First-principles data

Compound & Space group & System & Theory & H adsorption energy (HSE06) [eV] \\
\hline
cubic Hf1 Ru2 Sc1 & Fm-3m, #225 & (110) slab & the study of adsorption in HSE06 (starting from r2SCAN's structures) & -1.253 \\